First-principles data

| Crystal | System | Theory | ZPE(separated products) − ZPE(initial state) [eV] |
|---|---|---|---|
| otherwise clean Si(001)-2×1 | reaction Cl* + H* → HCl(g) (recombinative desorption) at neighbouring atoms of two dimers in one row (Si-Cl and Si-H), 2.36 nm² cell | r2SCAN+rVV10 | -0.08 |